DFT results

Within DFT (PBEsol), Ni<sub>9</sub>GaGe<sub>2</sub> (P4/mmm) is found to have a calculated E<sub>g</sub> of 0.00 eV.

Within r2SCAN meta-GGA, AgNa<sub>4</sub>Cl<sub>5</sub> (Immm) (constrained to the KNa<sub>4</sub>Cl<sub>5</sub> lattice) is found to have a Debye temperature derived from elastic moduli of 236.2 K.